Simulation summary

Within DFT-r2SCAN, MgRh$_{5}$Zn$_{4}$ [P4/mmm] is found to have a formation energy per atom of -0.4 eV per atom. Within DFT-r2SCAN, Ag$_{2}$Mn$_{2}$InS$_{6}$ [C2/m] is found to have a formation energy per atom of -0.6 eV per atom. Within r²SCAN+rVV10, KCuOsBr$_{6}$ [P312] is found to have a formation energy per atom of -0.6 eV per atom. Sr9Cr5O18 [Cmc21] was studied in r²SCAN+U, where its formation energy per atom equals -2.8 eV per atom. Ni$_{2}$CrSe$_{4}$ [P$\bar{1}$] was studied in DFT-r2SCAN, where its formation energy per atom equals -0.5 eV per atom. Within DFT-r2SCAN, TaV$_{2}$Pt [P4$_{2}$/mmc] is found to have a formation energy per atom of -0.4 eV per atom. CaZn$_{2}$Ge$_{2}$ [I4/mmm] was studied in DFT-r2SCAN, where its formation energy per atom equals -0.4 eV per atom. Within DFT-r2SCAN, Au (gold) [Im$\bar{3}$m] is found to have a formation energy per atom of 0.0 eV per atom.